{"compound": "Ti2GeN", "space_group": "P63/mmc, hexagonal", "method": "HSEsol", "density of states within about 0.4 eV of the Fermi level [states/eV per atom]": 0.378}
{"compound": "VIr7", "space_group": "Fm-3m, cubic", "method": "r²SCAN", "density of states within about 0.4 eV of the Fermi level [states/eV per atom]": 0.760}
{"compound": "Ta6VMo5C2N6", "space_group": "Cm", "system": "far pair", "method": "HISS", "density of states within about 0.4 eV of the Fermi level [states/eV per atom]": 0.310}
{"compound": "Nb4ZnAlC2", "space_group": "P-6m2, hexagonal", "system": "Zr-for-Nb substitution (site 1 of 2), 1 in every 16 substituted", "method": "r2SCAN+SOC", "density of states within about 0.4 eV of the Fermi level [states/eV per atom]": 0.410}
{"compound": "Zr2O", "space_group": "P-31m, trigonal", "system": "neutral H in an interstitial position, 27-atom simulation cell", "method": "HISS", "density of states within about 0.4 eV of the Fermi level [states/eV per atom]": 0.232}
{"compound": "ZrIrAs", "space_group": "P31m, trigonal", "system": "neutral As-on-Ir antisite, 27-atom simulation cell", "method": "r²SCAN", "density of states within about 0.4 eV of the Fermi level [states/eV per atom]": 0.444}
{"compound": "Sn2GeTe4", "space_group": "P-1, triclinic", "system": "neutral Kr in an interstitial position, 35-atom simulation cell", "method": "GGA-PBEsol", "density of states within about 0.4 eV of the Fermi level [states/eV per atom]": 0.427}
{"compound": "vanadium disilicide", "space_group": "P3212, trigonal", "system": "Zr-for-vanadium substitution, 1 in every 9 substituted", "method": "r2SCAN+SOC", "density of states within about 0.4 eV of the Fermi level [states/eV per atom]": 0.405}
{"compound": "EuAg5", "space_group": "P6/mmm, hexagonal", "system": "K-for-Eu substitution, 1 in every 6 substituted", "method": "PBEsol+SOC", "density of states within about 0.4 eV of the Fermi level [states/eV per atom]": 1.067, "net spin moment of the cell [μB]": 35.58, "largest spin moment on one atom [μB]": 6.566, "largest orbital moment on one atom, in size [μB]": 0.360}
{"compound": "TaW2N3", "space_group": "P3m1, trigonal", "system": "neutral W vacancy (site 1 of 4), 48-atom simulation cell", "method": "GGA-PBEsol", "density of states within about 0.4 eV of the Fermi level [states/eV per atom]": 0.502}
{"compound": "Ta2WRu", "space_group": "Fm-3m, cubic", "system": "neutral W vacancy, 32-atom simulation cell", "method": "GGA-PBEsol", "density of states within about 0.4 eV of the Fermi level [states/eV per atom]": 0.440}
{"compound": "Ca2Zn2In", "space_group": "P4/mbm", "system": "Ag substituting for In, 1 in 6", "method": "r²SCAN", "density of states within about 0.4 eV of the Fermi level [states/eV per atom]": 0.555}
{"compound": "CuSn2", "space_group": "Fm-3m", "system": "Pb substituting for Sn, 1 in 16", "method": "GGA-PBEsol", "remark": "doubtful", "density of states within about 0.4 eV of the Fermi level [states/eV per atom]": 0.475}
{"compound": "ordered Hf0.5Zr2.5Ru2", "space_group": "P4/mmm, tetragonal", "method": "GGA-PBEsol", "density of states within about 0.4 eV of the Fermi level [states/eV per atom]": 0.601, "shear modulus (Hill average) [GPa]": 74.84, "Young's modulus (Hill average) [GPa]": 195.4, "elastic constant C11 [GPa]": 314.8, "elastic constant C12 [GPa]": 100.7, "elastic constant C13 [GPa]": 107.3}
{"compound": "Fe6Co", "space_group": "R-3m, rhombohedral", "system": "neutral C in an interstitial position, 28-atom simulation cell", "method": "GGA-PBEsol", "density of states within about 0.4 eV of the Fermi level [states/eV per atom]": 0.860, "spin polarisation near the Fermi level [%]": 6.78, "net spin moment of the cell [μB]": 60.97, "largest spin moment on one atom [μB]": 2.556}
{"compound": "ordered Hf0.5Ti0.5N", "space_group": "P-3m1, trigonal", "system": "Ta-for-Hf substitution (site 2 of 2), doped with 16.7% tantalum", "method": "r²SCAN", "density of states within about 0.4 eV of the Fermi level [states/eV per atom]": 0.364}
{"compound": "Ta4Nb2VC7", "space_group": "R3m, rhombohedral", "system": "Si-for-C substitution (site 6 of 7), doped with 4.76% silicon", "method": "GGA-PBEsol", "density of states within about 0.4 eV of the Fermi level [states/eV per atom]": 0.370}
{"compound": "SrCo2Al9", "space_group": "P6/mmm, hexagonal", "system": "Fe-for-Co substitution, 1 in every 4 substituted", "method": "r²SCAN", "density of states within about 0.4 eV of the Fermi level [states/eV per atom]": 0.263}
{"compound": "Y2TiPd9", "space_group": "P4/mmm, tetragonal", "method": "BLYP", "density of states within about 0.4 eV of the Fermi level [states/eV per atom]": 0.426}
{"compound": "CaLa4Te5", "space_group": "I4/m", "system": "neutral C interstitial, 30-atom cell", "method": "SOGGA", "density of states within about 0.4 eV of the Fermi level [states/eV per atom]": 0.501}
{"compound": "HfTi2Mn8Zn", "space_group": "P3m1", "method": "DFT-LDA", "density of states within about 0.4 eV of the Fermi level [states/eV per atom]": 1.192}
{"compound": "FeAl6", "space_group": "Cmcm, orthorhombic", "system": "Sn-for-Fe substitution, 1 in every 4 substituted", "method": "HSE", "density of states within about 0.4 eV of the Fermi level [states/eV per atom]": 0.333}
{"compound": "Au2CuSn", "space_group": "R3m, rhombohedral", "system": "Zn-for-Au substitution (11-fold site), doped with 6.25% zinc", "method": "r²SCAN", "density of states within about 0.4 eV of the Fermi level [states/eV per atom]": 0.314}
{"compound": "full-Heusler FeCo2Ge", "system": "Sb-for-Ge substitution, 1 in every 8 substituted", "method": "GGA-PBEsol", "density of states within about 0.4 eV of the Fermi level [states/eV per atom]": 1.156, "net spin moment of the cell [μB]": 43.43, "largest spin moment on one atom [μB]": 2.804}